Computed values

Within r2SCAN, the (11-20) surface of Rb2K2BeAs2 [R-3m] (11.4 Å film) is found to have a computed bandgap of 0.80 eV. Within HSE06, the (311) facet of fluorite-type Al₂Au (12.7 Å film) is found to have a computed bandgap of 0.00 eV. Experiment gives bulk Al2Au (Fm-3m) a band gap of 0 eV (a metal, no gap). Hf₂N₄NbZr [I4̄m2] was studied in HSE06, where its computed bandgap equals 0.00 eV. Within LDA, Al₂O₆ScY [Pmn2₁] is found to have a computed bandgap of 4.73 eV. Within HSE06, the (100) facet of GaMnPd₂ [I4/mmm] (7.9 Å film) is found to have a computed bandgap of 0.00 eV. Within HSE06, the (110) facet of Fe₄Rh₅Zn [P4/mmm] (8.4 Å film) is found to have a computed bandgap of 0.00 eV. The (11-20) surface of FeCo3Pd2 [P3m1] (7.8 Å film) was studied in HSE06, where its computed bandgap equals 0.00 eV. Within WC, Hf₂Pd₄Si₄Zr [Immm] is found to have a computed bandgap of 0.00 eV. Ru₃Si₂Ta [P4/mmm] was studied in LDA, where its computed bandgap equals 0.00 eV. Within HSE06, a slab model of the (100) surface of MgN₂Sn (about 9 Å thick ({10-10} on the underlying hexagonal axes)) is found to have a computed bandgap of 1.15 eV. Within HSE06, the (110) facet of Pt₃S₂Se₂Te₂ [C2/m] (11.0 Å film) is found to have a computed bandgap of 0.00 eV. The (100) facet of AsCuGeZr [P4/nmm] (7.4 Å film) was studied in LDA, where its computed bandgap equals 0.00 eV. The (111) facet of La₃Sb [Pm3̄m] (8.5 Å film) was studied in HSE06, where its computed bandgap equals 0.00 eV. Within vdW-DF, an atomically thin sheet of S₄ScTa [P2/m] (2 layers) is found to have a computed bandgap of 0.27 eV. Within HSE06+D3, AuNbS3 [P21/m] is found to have a computed bandgap of 0.64 eV. The (001) facet of Au₄Ba₃Cu₂ [C2/m] (8.7 Å film) was studied in HSE06, where its computed bandgap equals 0.00 eV.